r2SCAN with HSE06 band edges run on Bi2O11Te4 (space group No. 14), carbon at the oxygen position, 4e (0.24, 0.17, 0.39), under optimal growth conditions for forming this defect finished: charge-state +4 formation energy (E_F at the VB maximum) = -1.92 eV, charge-state +3 formation energy (E_F at the VB maximum) = -0.16 eV, charge-state +2 formation energy (E_F at the VB maximum) = 1.81 eV, charge-state +1 formation energy (E_F at the VB maximum) = 4.14 eV, charge-state -1 formation energy (E_F at the VB maximum) = 8.25 eV, charge-state -2 formation energy (E_F at the VB maximum) = 10.44 eV